The recoil ejection of I from the surface of Si(111), with one H on each top Si atom, then modified (H replaced by I: 0.9 per nm²) (kick along the outward normal to the I atom, which has 1 I-Si bond to the surface and is outermost, 1.15 nm² cell at 0 K) was studied in r²SCAN molecular dynamics (remark: not checked against measurements), where its outward kinetic energy left to the I once it has escaped (estimated after a recoil of 4.247 eV) equals 0.19 eV and its outward kinetic energy left to the I once it has escaped (estimated after a recoil of 4.641 eV) equals 0.68 eV.